Within ωB97M-V without VV10//ωB97X-D3(BJ), gaseous Co(CO)2(NO)(PMe3) (name: dicarbonyl(nitrosyl)(trimethylphosphine)cobalt) (remark: not checked against measurements; spin-contaminated) is found to have an electronic contribution to the mean static polarizability of 20.9 Å³.